{"compound": "gallium nitride", "system": "complex formed by a H interstitial defect and a N monovacancy (H_i–V_N), charge +1, spin 1/2, about Cs symmetry, nucleus: Ga with 1 H at 1.79 Å and 3 N at 1.90 to 1.93 Å, 3.43 Å from the atom with the most spin", "method": "HSE06 hybrid DFT", "remark": "this charge is never the stable one; the isotropic part lacks core polarization", "principal value of A(⁶⁹Ga) closest to zero [MHz]": 47.6, "⁶⁹Ga principal hyperfine coupling constant (second largest in magnitude) [MHz]": 48.6, "principal value of A(⁶⁹Ga) with the greatest magnitude [MHz]": 66.1}